{"compound": "ordered YTe0.5Se0.5", "space_group": "R3m", "system": "selenium-site bromine, 1/7 substitution", "method": "DFT (PBEsol)", "substitutional energy [eV]": 1.8}